First-principles data

Calculations on *C2H5 + *O → *CH3CH + *OH on Rh(100) with rev-vdW-DF2 (remark: not checked against measurements) yield a reaction energy (each species adsorbed separately) of -0.35 eV.